According to r2SCAN meta-GGA, Si replacing N (Si_N) in dititanium nitride (Ti2N) in P4_2/mnm (remark: not checked against measurements) has an E_sol(Si) vs. bulk Si and N2 of 5.51 eV.
According to r2SCAN on r2SCAN+rVV10 geometries, one HCl molecule in a-C:H network whose H atomic fraction is 36% (represented by C96H54) (at one cell's lowest site, centred 2.78 Å from the nearest atom of the undisturbed glass, closest contact H to C 2.22 Å) (remark: not checked against measurements; the glass is a bond-switching model; for the intact gas, which may also react with the glass) has an insertion energy (from the gas phase, negative when bound) of -0.31 eV.
According to rev-vdW-DF2 on r2SCAN+rVV10 geometries, one NH3 molecule in Si28B6P4O75 model of BPSG with three B and two P for every 14 Si (at one cell's lowest site, centred 2.2 Å from the nearest atom of the undisturbed glass, closest contact N to B 1.69 Å) (remark: not checked against measurements; the glass is a bond-switching model; a structure isn't fully relaxed) has an insertion energy (from the gas phase, negative when bound) of -0.93 eV.
According to r2SCAN meta-GGA, W on Ru's site in Ru in P63/mmc (remark: not checked against measurements) has a heat of solution of W from bulk tungsten of -0.25 eV.
At the rev-vdW-DF2 on r2SCAN+rVV10 geometries level, one N2 molecule in non-crystalline SiC hydrogenated to 42 at.% H (cell formula Si40C44H60) (at one cell's lowest site, centred 2.9 Å from the nearest atom of the undisturbed glass, closest contact N to H 2.61 Å) (remark: not checked against measurements; the glass is a bond-switching model) shows an insertion energy (from the gas phase, negative when bound) of -0.33 eV.
At the optB86b-vdW on r2SCAN geometries level, Al replacing P (Al_P) in molybdenum phosphide (MoP) in P-6m2 (rich limits set by the pure elements or spontaneous vacancies, ignoring other compounds) (remark: not checked against measurements) shows a heat of solution of bulk aluminum at the Mo-rich limit of 0.29 eV and a heat of solution of bulk aluminum at the P-rich limit of 1.66 eV.
At the RPBE on r2SCAN geometries level, Ru replacing Mo (Ru_Mo) in dimolybdenum carbide (Mo2C) in Pbcn (remark: not checked against measurements) shows a defect formation energy of dissolved Ru, chemical potentials fixed by bulk Ru and bulk Mo of 0.82 eV.
According to DD-PBE0 on r2SCAN geometries, La dissolved interstitially in amorphous silicon nitride SiN:H with 20% H (charge 0, mean over cells' lowest sites) (remark: not checked against measurements; the glass is a bond-switching model; charge or spin leaves the guest in some cells; the guest binds to a flaw of the glass in some cells) has a solution energy referenced to the isolated La atom of -5.74 eV.
According to r2SCAN+rVV10, one H2O molecule in amorphous SiO2 structure of typical density obtained via bond-switching moves (at one cell's lowest site, centred 2.62 Å from the nearest atom of the undisturbed glass, closest contact H to O 2.00 Å) (remark: not checked against measurements; the glass is a bond-switching model) has an insertion energy (from the gas phase, negative when bound) of -0.56 eV and a ZPE correction to E_sol of 0.09 eV.
At the r2SCAN meta-GGA level, an extra Mo atom in phosphosilicate glass with one P to eight Si (charge +2, Fermi level at mid-gap, mean over cells' lowest sites) (remark: not checked against measurements; the glass is a bond-switching model) shows a formation energy with μ_Mo = E(bulk Mo) of 4.26 eV and a solution energy referenced to the isolated Mo atom of -1.35 eV.
According to r2SCAN meta-GGA, In_i in amorphous Ta2O5 (charge +2, Fermi level at mid-gap, mean over cells' lowest sites) (remark: not checked against measurements; a learned potential made the glass) has a formation energy with μ_In = E(bulk In) of -0.59 eV and a solution energy referenced to the isolated In atom of -2.99 eV.
At the r2SCAN+rVV10 on r2SCAN geometries level, an isolated Al atom dissolved in bond-switching-generated amorphous SiO2 of standard density (charge +1, Fermi level at mid-gap, mean over cells' lowest sites) (remark: not checked against measurements; the glass is a bond-switching model) shows a formation energy with μ_Al = E(bulk Al) of 0.95 eV and a solution energy referenced to the isolated Al atom of -2.79 eV.
At the r2SCAN+rVV10 on r2SCAN geometries level, Ge_i in amorphous Al2O3 (charge +1, Fermi level at mid-gap, mean over cells' lowest sites) (remark: not checked against measurements; a learned potential made the glass) shows a formation energy with μ_Ge = E(bulk Ge) of 2.25 eV and a solution energy referenced to the isolated Ge atom of -1.81 eV.
At the RPBE on r2SCAN geometries level, an extra Ru atom in amorphous Ti42Si8N50 (relaxed from the largest voids, mean over sites) (remark: not checked against measurements; a learned potential made the glass) shows a formation energy with μ_Ru = E(bulk Ru) of 0.92 eV.
According to PBEsol on r2SCAN geometries, an extra La atom in amorphous W2N (relaxed from the largest voids, mean over sites) (remark: not checked against measurements; a learned potential made the glass) has a formation energy with μ_La = E(bulk La) of -1.79 eV.
At the HSE06 on r2SCAN geometries level, an extra Al atom in porous organosilicate dielectric (SiCOH) with 2 CH3 : 3 Si (charge 0, mean over cells' lowest sites) (remark: not checked against measurements; the glass is a bond-switching model) shows a solution energy referenced to the isolated Al atom of -1.18 eV.
At the HSE06 on r2SCAN geometries level, Ru_i in amorphous LaAlO3 (charge 0, mean over cells' lowest sites) (remark: not checked against measurements; a learned potential made the glass) shows a solution energy referenced to the isolated Ru atom of -2.01 eV.
At the r2SCAN meta-GGA level, an extra Ru atom in porous organosilicate dielectric (SiCOH) with 2 CH3 : 3 Si (charge -1, Fermi level at mid-gap, mean over cells' lowest sites) (remark: not checked against measurements; the glass is a bond-switching model) shows a formation energy with μ_Ru = E(bulk Ru) of 5.94 eV and a solution energy referenced to the isolated Ru atom of -0.33 eV.
At the r2SCAN+rVV10 level, one H2 molecule in glassy InGaZnO4 (at one cell's lowest site, centred 2.06 Å from the nearest atom of the undisturbed glass, closest contact H to O 2.04 Å) (remark: not checked against measurements; a learned potential made the glass; for the intact gas, which may also react with the glass) shows an insertion energy (from the gas phase, negative when bound) of 0.19 eV and a ZPE correction to E_sol of 0.14 eV.
At the r2SCAN meta-GGA level, Pt replacing Si (Pt_Si) in pentatitanium trisilicide (Ti5Si3) in P6_3/mcm (remark: not checked against measurements; a lower electronic state may exist) shows a defect formation energy of dissolved Pt, chemical potentials fixed by bulk Pt and bulk Si of 0.45 eV.
According to rev-vdW-DF2 on r2SCAN+rVV10 geometries, one H2 molecule in amorphous AlN (at one cell's lowest site, centred 2.04 Å from the nearest atom of the undisturbed glass, closest contact H to N 2.19 Å) (remark: not checked against measurements; a learned potential made the glass; bonds of the glass change; for the intact gas, which may also react with the glass) has an insertion energy (from the gas phase, negative when bound) of 0.29 eV.
At the r2SCAN meta-GGA level, He trapped at a vacancy of N in titanium nitride (TiN) in Fm-3m (He next to 3 Ti and 3 N, including the vacancy's formation, He taken from He gas, removed N referred to the pure element) (remark: not checked against measurements) shows a solution energy without ZPE correction of 6.54 eV and an E_sol (with ZPE) of 6.63 eV.
According to PBE0-D3(BJ) on r2SCAN+rVV10 geometries, one H2O molecule in porous organosilicate glass (SiCOH) with two methyl groups to three Si (modelled as Si27C18O45H54) (at one cell's lowest site, centred 2.37 Å from the nearest atom of the undisturbed glass, closest contact H to O 2.02 Å) (remark: not checked against measurements; the glass is a bond-switching model) has an insertion energy (from the gas phase, negative when bound) of -0.44 eV.
According to r2SCAN meta-GGA, Zn_i in amorphous InGaZnO4 (charge +2, Fermi level at mid-gap, mean over cells' lowest sites) (remark: not checked against measurements; a learned potential made the glass) has a formation energy with μ_Zn = E(bulk Zn) of -2.58 eV and a solution energy referenced to the isolated Zn atom of -4.05 eV.